Within PBEsol on rescaled r2SCAN geometries, a freestanding 0.4-nm-thick (010)-oriented thin film of Ru2Si (Pnma) (d = 2 ML, current parallel to [100], T = 300 K) (remark: not checked against measurements; very sensitive to the Fermi level) is found to have a conductance per unit width in the ballistic limit of 2.87 G₀/nm, an area-specific ballistic conductance G_bal/A of 0.557 ×10¹⁵ S/m², a (G_bal/A)/(G_bal/A)_bulk of 1.08 and a bulk-normalized conductivity (CRTA, same τ as bulk) of 1.12.
Within r2SCAN meta-GGA, a free-standing 3.06 nm thick (110) film of Au (Fm-3m) (21 atomic layers, 300 K, current along [001]) (remark: not checked against measurements) is found to have a Sharvin conductance per unit width with E_F shifted by -0.2 eV of 28.3 G₀/nm, a Sharvin conductance per unit width with E_F shifted by -0.1 eV of 29.0 G₀/nm, a Sharvin conductance per unit width with E_F shifted by +0.1 eV of 29.9 G₀/nm and a Sharvin conductance per unit width with E_F shifted by +0.2 eV of 29.7 G₀/nm.
Within PBEsol on rescaled r2SCAN geometries, a free-standing 0.43 nm thick (110) film of Al3Sc (Pm-3m) (3 atomic layers, both faces Al-terminated, 300 K, current along [001]) (remark: not checked against measurements; functionals differ widely on its moments) is found to have a Sharvin conductance per unit width with E_F shifted by -0.2 eV of 3.80 G₀/nm, a Sharvin conductance per unit width with E_F shifted by -0.1 eV of 4.26 G₀/nm, a Sharvin conductance per unit width with E_F shifted by +0.1 eV of 4.02 G₀/nm and a Sharvin conductance per unit width with E_F shifted by +0.2 eV of 3.62 G₀/nm.
Within PBEsol + non-self-consistent spin-orbit coupling on rescaled r2SCAN geometries, a freestanding 0.45-nm-thick (110)-oriented thin film of moly disilicide (I4/mmm) (d = 2 ML, current parallel to [1-1-1], T = 300 K) (remark: not checked against measurements) is found to have a Sharvin conductance per unit width with E_F shifted by -0.2 eV of 6.26 G₀/nm, a Sharvin conductance per unit width with E_F shifted by -0.1 eV of 5.31 G₀/nm, a Sharvin conductance per unit width with E_F shifted by +0.1 eV of 3.75 G₀/nm and a Sharvin conductance per unit width with E_F shifted by +0.2 eV of 4.07 G₀/nm.
A free-standing 2.95 nm thick (110) film of RhAl (Pm-3m) (14 atomic layers, 300 K, current along [001]) was studied in PBEsol + non-self-consistent spin-orbit coupling on rescaled r2SCAN geometries (remark: not checked against measurements), where its Sharvin conductance per unit width with E_F shifted by -0.2 eV equals 17.4 G₀/nm, its Sharvin conductance per unit width with E_F shifted by -0.1 eV equals 18.1 G₀/nm, its Sharvin conductance per unit width with E_F shifted by +0.1 eV equals 19.8 G₀/nm and its Sharvin conductance per unit width with E_F shifted by +0.2 eV equals 21.7 G₀/nm.
Within r2SCAN meta-GGA, a freestanding 0.51-nm-thick (111)-oriented thin film of cobalt monosilicide (P213) ([1-21] transport at 300 K, 8 atomic planes, top and bottom surfaces differ, upper one terminated by Co and cut 0.71 Å above the nearest underlying Si plane) (remark: not checked against measurements; a lower magnetic state may have been missed; magnetic here, unlike the bulk, perhaps spuriously; functionals differ widely on its moments) is found to have a conductance per unit width in the ballistic limit of 1.49 G₀/nm, an area-specific ballistic conductance G_bal/A of 0.228 ×10¹⁵ S/m², a (G_bal/A)/(G_bal/A)_bulk of 3.43, a bulk-normalized conductivity (CRTA, same τ as bulk) of 6.14 and a G↑/(G↑ + G↓) in the ballistic limit (↑ = majority spin) of 100 %.
A freestanding 2.33-nm-thick (100)-oriented thin film of titanium mononitride (Fm-3m) (d = 11 ML, current parallel to [011], T = 300 K) was studied in PBEsol on rescaled r2SCAN geometries (remark: not checked against measurements), where its Sharvin conductance per unit width with E_F shifted by -0.2 eV equals 34.1 G₀/nm, its Sharvin conductance per unit width with E_F shifted by -0.1 eV equals 35.5 G₀/nm, its Sharvin conductance per unit width with E_F shifted by +0.1 eV equals 37.1 G₀/nm and its Sharvin conductance per unit width with E_F shifted by +0.2 eV equals 38.1 G₀/nm.
A free-standing 0.71 nm thick (100) film of CoSi2 (Fm-3m) (5 atomic layers, both faces Si-terminated, with 7.1 H atoms/nm² adsorbed in an ordered layer on the top face, 300 K, current along [011]) was studied in RPBE on rescaled r2SCAN geometries (remark: not checked against measurements), where its conductance per unit width in the ballistic limit equals 6.96 G₀/nm, its area-specific ballistic conductance G_bal/A equals 0.751 ×10¹⁵ S/m², its (G_bal/A)/(G_bal/A)_bulk equals 0.959, its bulk-normalized conductivity (CRTA, same τ as bulk) equals 0.884 and its ballistic conductance relative to the clean film along the same crystal direction equals 1.13.
Within PBEsol + non-self-consistent spin-orbit coupling on rescaled r2SCAN geometries, a freestanding 1.72-nm-thick (110)-oriented thin film of PtAl (P213) (30 atomic planes, both surfaces ending in Al 0.65 Å above the adjacent Al/Pt plane as cut, [001] transport direction, at 300 K) (remark: not checked against measurements) is found to have a conductance per unit width in the ballistic limit of 6.61 G₀/nm, an area-specific ballistic conductance G_bal/A of 0.298 ×10¹⁵ S/m², a (G_bal/A)/(G_bal/A)_bulk of 1.51 and a bulk-normalized conductivity (CRTA, same τ as bulk) of 1.05.
Within PBEsol on rescaled r2SCAN geometries, a freestanding 1.68-nm-thick (10-10)-oriented thin film of molybdenum monophosphide (P-6m2) (12-atomic-layer slab, asymmetrically terminated, topmost layer P, 300 K, J ∥ [0001]) (remark: not checked against measurements) is found to have a conductance per unit width in the ballistic limit of 11.9 G₀/nm, an area-specific ballistic conductance G_bal/A of 0.553 ×10¹⁵ S/m², a (G_bal/A)/(G_bal/A)_bulk of 0.729 and a bulk-normalized conductivity (CRTA, same τ as bulk) of 0.458.
A free-standing 0.59 nm thick (001) film of NbAs (I41md) (4 atomic layers, unlike faces with the top one Nb-terminated, with 8.3 F atoms/nm² adsorbed in an ordered layer on the top face, 300 K, current along the less conductive in-plane <100> axis) was studied in r2SCAN meta-GGA (remark: not checked against measurements; magnetic here, unlike the bulk, perhaps spuriously; functionals differ widely on its moments), where its Sharvin conductance per unit width with E_F shifted by -0.2 eV equals 2.95 G₀/nm, its Sharvin conductance per unit width with E_F shifted by -0.1 eV equals 2.52 G₀/nm, its Sharvin conductance per unit width with E_F shifted by +0.1 eV equals 1.80 G₀/nm and its Sharvin conductance per unit width with E_F shifted by +0.2 eV equals 1.89 G₀/nm.
A free-standing 0.67 nm thick (110) film of W (Im-3m) (3 atomic layers, with 7 N atoms/nm² adsorbed in an ordered layer on the top face, 300 K, current along [001]) was studied in r2SCAN meta-GGA (remark: not checked against measurements), where its Sharvin conductance per unit width with E_F shifted by -0.2 eV equals 7.97 G₀/nm, its Sharvin conductance per unit width with E_F shifted by -0.1 eV equals 8.77 G₀/nm, its Sharvin conductance per unit width with E_F shifted by +0.1 eV equals 7.05 G₀/nm and its Sharvin conductance per unit width with E_F shifted by +0.2 eV equals 6.01 G₀/nm.